{"compound": "amorphous indium zinc oxide with an atomic In:Zn ratio of 1:2", "system": "Zn atom (bonded to 4 O; 2.56 Å from the defect) at an O vacancy holding one H (charge -1; as H on metal; the missing O was bonded to 2 In and 2 Zn; nearest metals In at 1.9 Å, Zn at 2.1 Å, Zn at 2.1 Å, In at 2.2 Å and Zn at 3.5 Å)", "method": "LAK on r2SCAN geometries", "remark": "such values missed their lab check; a learned potential made the glass; it may ionize in a larger cell; metals trap two of the electrons, and in HSE06 such forms are almost never as stable as charge +1", "⁶⁷Zn quadrupolar coupling constant C_Q [MHz]": -18.1}
{"compound": "monoclinic zirconia", "system": "F interstitial neighboring F at the O position, +1 charge state, spin-1/2, at the O site with 3 Zr neighbors at an average distance of 2.09 Å, near-C1 symmetry", "method": "PBEsol on HSE06 geometries", "summed spin population Σρ(F) [electrons]": 0.16, "summed spin population Σρ(O) [electrons]": 0.87, "summed spin population Σρ(Zr) [electrons]": -0.03}
{"compound": "ScAl", "space_group": "#221", "system": "Zr impurity, chemical-potential range limited by precipitation of the pure elements or by vacancies forming spontaneously, without other compounds as competing phases", "method": "r2SCAN meta-GGA", "remark": "this method missed its lab check; this route is in doubt", "equilibrium activation energy Q for diffusion via Sc vacancies in the Sc-rich limit, measured from its lowest-energy site [eV]": 3.31, "equilibrium Ea for Sc-vacancy-assisted diffusion from the ground-state site, Al-rich [eV]": 1.76}
{"compound": "cubic yttrium oxide", "space_group": "#206", "system": "Si at the Y position neighboring Ca at the Y position, charge 0, C1 symmetry, local vibrational mode: the 2nd highest of 4, mainly a stretch of O-Si", "method": "r2SCAN meta-GGA", "remark": "its lab check passed, but had no case like this", "harmonic vibrational frequency shift on substituting ³⁰Si for the defect's ²⁸Si [cm⁻¹]": -8.5, "¹⁶O → ¹⁸O isotope shift of the harmonic frequency for an O atom 1.69 Å from the defect Si atom [cm⁻¹]": -20.9}
{"compound": "bare GaAs(110)", "system": "C atom (bonded to H, 2 C and Pt) of intact adsorbed Pt(MeCp)Me3, coverage 0.74 per nm²", "method": "r2SCAN ΔSCF on r2SCAN+rVV10 geometries", "remark": "not checked against measurements; partly dissociated, with a bond stretched by over 18%", "core-level C 1s binding-energy shift (relative to C bonded to H, 2 C and Pt in gaseous Pt(MeCp)Me3, 1.42, 1.43 and 2.33 Å from its heavy neighbours) [eV]": -1.10, "initial-state part of the C 1s shift (relative to C bonded to H, 2 C and Pt in gaseous Pt(MeCp)Me3, 1.42, 1.43 and 2.33 Å from its heavy neighbours) [eV]": 0.38, "final-state (screening) part of the C 1s shift (relative to C bonded to H, 2 C and Pt in gaseous Pt(MeCp)Me3, 1.42, 1.43 and 2.33 Å from its heavy neighbours) [eV]": -1.48}
{"compound": "AlN(0001), with three F for every four top Al atoms", "system": "etch step *AlF + HCl(g) → *AlF-Cl + H (on 1 N), where Cl is shared with Al (HCl splitting its H-Cl bond), at a site with one Al that starts bonded to F at 1.67, N at 1.91, N at 1.93 and N at 1.93 Å, 1.00 nm² cell", "method": "RPBE//r2SCAN+rVV10", "remark": "not checked against measurements; other bonds change too; the polar slab has an unscreened field; the product isn't quite the equation's", "energy change on forming the product from the separated reactants [eV]": 0.31}
{"compound": "gaseous SiF2(NEtMe)", "system": "name: (ethylmethylamido)difluorosilicon", "method": "binary-encounter-Bethe (BEB) theory on G0W0 levels//ωB97X-D3(BJ)", "remark": "not checked against measurements", "total ionization cross section at an incident electron energy of 10 eV [Å²]": 0.167, "total ionization cross section at an incident electron energy of 12 eV [Å²]": 0.567, "total ionization cross section at an incident electron energy of 15 eV [Å²]": 1.53, "total ionization cross section at an incident electron energy of 20 eV [Å²]": 4.52, "total ionization cross section at an incident electron energy of 30 eV [Å²]": 9.56, "total ionization cross section at an incident electron energy of 50 eV [Å²]": 14.1}
{"compound": "luzonite-type Ga0.75Al0.25As", "system": "Ru at the Ga position, ordered alloy", "method": "HSE06 hybrid DFT", "highest thermodynamically stable charge state [e]": 1}
{"compound": "nickel disilicide", "system": "open [11-2] step on the (111) surface, fluorite type, unreconstructed, terraces terminated by a complete Si-Ni-Si triple layer, single-layer step, from the vicinal (375) surface with 9.5 Å terraces, second-lowest-energy edge termination in PBEsol at mid-range chemical potentials, least-coordinated atom Si with 5 neighbours, stoichiometric, for the Ni atom with 6 neighbours within 2.80 Å", "method": "DFT (PBEsol)", "outward displacement from the bulk position normal to the vicinal surface [angstrom]": -0.13, "average bond length change relative to bulk [%]": -1.8, "centroid of the occupied d-projected DOS with respect to EF [eV]": -2.89}
{"compound": "a-In–Ga–Zn–O with cation ratio In:Ga:Zn = 10:1:1", "system": "O atom (bonded to 3 In and 1 Zn; 3.35 Å from the defect) at an O vacancy (charge +2; the missing O was bonded to 4 In; nearest metals In at 2.0 Å, In at 2.2 Å, In at 2.3 Å, In at 2.3 Å and Ga at 3.4 Å)", "method": "LAK on r2SCAN geometries", "remark": "such values missed their lab check; a learned potential made the glass", "electric quadrupole coupling constant C_Q of the O-17 nucleus [MHz]": -1.53}
{"compound": "bare buckled-dimer Si(100)-p(2×2) + H (3.4 nm⁻²)", "system": "recoil ejection of H from the surface, 3.7 eV primary knock-on atom H in the topmost position, 1 H–Si bond to the slab, directed along the normal toward vacuum, 1.18 nm² cell, 0 K, one simulation", "method": "r2SCAN molecular dynamics", "normal kinetic energy of the H atom at 2.14 fs [eV]": 2.60, "normal kinetic energy of the H atom at 4.94 fs [eV]": 1.20, "normal kinetic energy of the H atom at 9.13 fs [eV]": 0.52, "normal kinetic energy of the H atom at 15.1 fs [eV]": 0.25}
{"compound": "monoclinic (P21/c) Hf0.25Zr0.75O2 with Ga on 6.25% of the cation sites and compensating vacancies on 1.56% of the O sites", "system": "stress-free, one quasi-random Zr23Hf7Ga2O63 cell", "method": "DFT (PBEsol)", "remark": "not checked against measurements", "tr(ε∞)/3": 5.15}
{"compound": "a-In–Ga–Zn–O with cation ratio In:Ga:Zn = 1:3:6", "system": "O atom (bonded to 2 Ga and 2 Zn; 2.86 Å from the defect) at interstitial H (charge -1; as a hydroxyl; nearest metals Zn at 2.3 Å, Zn at 2.5 Å, Ga at 2.6 Å, Ga at 2.6 Å and Zn at 2.7 Å)", "method": "LAK on r2SCAN geometries", "remark": "such values missed their lab check; a learned potential made the glass; it may ionize in a larger cell; metals trap two of the electrons, and in HSE06 such forms are almost never as stable as charge +1", "electric quadrupole coupling constant C_Q of the O-17 nucleus [MHz]": -3.13}
{"compound": "a-In–Ga–Zn–O with cation ratio In:Ga:Zn = 2:3:1", "system": "Ga atom (bonded to 4 O at 1.84 to 1.87 Å) (the lower in coupling of 2 such), pristine, quenched model 5", "method": "r2SCAN meta-GGA", "remark": "such values missed their lab check; a learned potential made the glass", "quadrupole interaction constant C_Q of the ⁷¹Ga nucleus [MHz]": -12.4, "ηQ": 0.34}
{"compound": "rhombohedral BaTiO3", "space_group": "R3m", "system": "interstitial Mo, with the pure elements as reservoirs", "method": "HSE06 hybrid DFT", "remark": "a lower state may be missing; a hybrid suits this metal reservoir poorly; not checked against measurements", "formation energy at the VBM for charge state +2 [eV]": 0.21, "formation energy at the VBM for charge state +1 [eV]": 3.37, "formation energy at the VBM for charge state -1 [eV]": 10.77}
{"compound": "Rh(acac)(CO)2 adsorbed on Rh(211) precovered with 7.9 NH per nm²", "system": "1.78 nm² cell, acac: acetylacetonate", "method": "rev-vdW-DF2", "remark": "this method missed its lab check on clean surfaces", "adsorbate binding energy (negative = attractive) [eV]": -1.83}
{"compound": "gas-phase dissociation TeMe(NEt2)⁺ → TeMe⁺ + NEt2", "method": "ωB97M-V//ωB97X-D3(BJ)", "remark": "not checked against measurements; the ion is at best metastable", "ΔE_diss(0 K) [eV]": 2.99}
{"compound": "GaP", "space_group": "F-43m", "system": "recoiling P atom, bonded to 4 Ga, 144-atom cell at 0 K, kicked about 3° off [111], 68° from pointing at a bonded neighbour, on a line that passes 2.0 Å from the Ga atom 4.0 Å ahead, one trajectory after a recoil of 11.9 eV", "method": "PBEsol on r2SCAN geometries", "remark": "not checked against measurements", "trajectory maximum of E_pot − E_pot(perfect crystal) [eV]": 9.26}
{"compound": "TaN", "space_group": "P-6m2", "system": "Bi migration by the vacancy mechanism, on N's site, paired with a vacancy of N", "method": "r2SCAN meta-GGA", "remark": "a structure wasn't relaxed in its final electronic state", "Bader atomic charge of bismuth in the transition-state configuration [e]": -0.79, "m_Bi at the TS [μB]": 0, "transition-state relaxation volume [Å³]": 26.6, "shortest Bi–Ta separation in the transition-state geometry [angstrom]": 2.45, "shortest Bi–N separation in the transition-state geometry [angstrom]": 2.95}
{"compound": "OH/α-cristobalite SiO2(101) with 4.9 OCH3 nm⁻²", "system": "coverage 0.61 per nm², reacted: OH2 (with H from the surface, unbound)", "method": "RPBE-D3//r2SCAN+rVV10", "remark": "not checked against measurements; other products may be lower", "adsorption energy with surface reaction, referenced to the gas-phase molecule (exothermic negative) [eV]": -1.30}
{"compound": "adlayer of EtCp on Al-terminated NiAl(100)", "system": "simulation cell of 1.49 nm² in the surface plane", "method": "rev-vdW-DF2", "remark": "not checked against measurements", "adsorbate formation energy averaged over the layer, 4.7 nm⁻², with chemical potentials set by CH4(g) and H2(g) [eV]": 6.12}
{"compound": "isolated Hf adatom at the B-type step (triangular microfacet) on Ir(111)", "method": "transition-state theory on RPBE with r2SCAN+rVV10's prefactor", "remark": "the same calculation in r2SCAN+rVV10 missed its lab check on barriers; the prefactor is assumed, and may be tenfold off", "exchange rate per path for step descent at 25 °C [s⁻¹]": 17, "exchange rate per path for step descent at 100 °C [s⁻¹]": 2800, "exchange rate per path for step descent at 250 °C [s⁻¹]": 980000, "exchange rate per path for step descent at 400 °C [s⁻¹]": 2.5e+07}
{"compound": "bixbyite In2O3", "space_group": "Ia-3", "system": "N on O's site, net spin 0 μB at charge +1 and 1 μB at charge 0", "method": "HSE06 hybrid DFT", "remark": "one charge is never the lowest (negative U); a lower electronic state was found; such values missed their lab check", "E(q = +1, Req of q = 0) − E(q = +1, Req of q = +1) [eV]": 1.95}
{"compound": "CH3OH(ads) → CH2OH(ads) + H(ads) on Ru(10-15) at an O precoverage of 8.9 nm⁻²", "system": "simulation cell of 1.35 nm² in the surface plane", "method": "r2SCAN+rVV10//rev-vdW-DF2", "remark": "the same calculation in rev-vdW-DF2 missed its lab check on clean surfaces' barriers; the layer rearranges into a higher form than its reference, and a lower one may exist; the search may have missed a lower arrangement of the layer", "activation barrier relative to the adsorbed reactant [eV]": 1.21, "ETS − E(separately adsorbed products) [eV]": 0.70, "coverage-induced shift of the transition-state energy from its clean-surface value, both relative to the gas phase [eV]": 0.71}
{"compound": "(0001) surface of GaN, three quarters of its topmost gallium atoms capped by NH2 and the remainder by NH3, after exchanging 8.6 NH2 per square nanometer for bromine", "system": "lateral cell area of 1.05 nm²", "method": "rev-vdW-DF2//r2SCAN+rVV10", "remark": "a rebuilt layer, which a real surface needn't reach; the polar slab has an unscreened field", "vacuum level shift relative to the unmodified surface, referenced to the electrostatic potential deep in the slab [eV]": 2.48}
{"compound": "rearranged form of amorphous Si3N4 with F and NH", "system": "one impact of a neutral 25 eV He atom, incident along the normal, aimed at a point 0.1 Å from the highest Si atom, on a line that passes 0.69 Å from F 0.6 Å above the top and 0.10 Å from Si 0.8 Å below the top, slab at 0 K", "method": "r2SCAN molecular dynamics", "remark": "one trajectory, not a mean; a learned potential made the glass", "largest depth attained by He along the inward normal from the uppermost host atom (negative above it) [angstrom]": 0.14, "minimum over time of the distance from the projectile to the nearest F atom [angstrom]": 1.00, "minimum over time of the distance from the projectile to the nearest H atom [angstrom]": 2.61, "minimum over time of the distance from the projectile to the nearest N atom [angstrom]": 1.39, "minimum over time of the distance from the projectile to the nearest Si atom [angstrom]": 1.44, "highest recoil energy among the slab's silicon atoms [eV]": 0.98}
{"compound": "gaseous Sn(MeCp)2⁺", "system": "doublet, rearranged, cation of: bis(methylcyclopentadienyl)tin", "method": "ωB97X-D3(BJ)", "ZPVE [eV]": 6.039}
{"compound": "hafnium oxide", "space_group": "#29", "system": "N at the O position neighboring C at the O position, charge state -1, 4-fold coordinated O site, C1 symmetry", "method": "RPBE at r2SCAN's lattice", "C–N bond length at the defect [angstrom]": 1.608}
{"compound": "2H-MoSe2 (P63/mmc) with Sb on 6.25% of the Se sites (2.0×10²¹ cm⁻³)", "system": "bulk layered crystal, periodic array of neutral dopants, at the undoped r2SCAN+rVV10 lattice, no spin-orbit coupling", "method": "LAK on r2SCAN+rVV10 geometries", "remark": "not checked against measurements", "total spin moment per impurity [μB]": 0.79, "spin magnetic moment at the Sb site [μB]": 0.11, "spin moment on the atoms adjacent to Sb [μB]": 0.30}
{"compound": "interstitial H near the interface of SiO2 on relaxed Si0.25Ge0.75(001)", "system": "0.4 Å deep in Si0.25Ge0.75 from interface 1, bonded to 2 Si in the +1 charge state and to 1 Si in the -1 state", "method": "r2SCAN meta-GGA", "remark": "one site in one model; its rebonding leaves an atom further out short of a bond; the same calculation in HSE06 missed its lab check", "thermodynamic charge-state transition energy (+1/-1) from the valence band top of Si0.25Ge0.75 [eV]": 0.28}
{"compound": "polar Pca2₁ Hf0.75Zr0.25O2 containing Gd on 12.5% of cation sites together with compensating O-site vacancies on 3.12% of O sites", "system": "0 GPa, Hf21Zr7Gd4O62 quasirandom supercell, single configuration", "method": "r2SCAN meta-GGA", "remark": "not checked against measurements", "tr(ε∞)/3": 4.66}
{"compound": "La atom dissolved interstitially in amorphous Hf41Si11N48", "system": "initial guess: largest voids, structure relaxed, mean across sites", "method": "r2SCAN meta-GGA", "remark": "this method missed its lab check; a learned potential made the glass; single hops understate the barrier to diffusion", "energy barrier of the most facile single hop [eV]": 2.02, "solution energy at the transition state of the lowest-barrier hop (bulk La reference) [eV]": 1.76}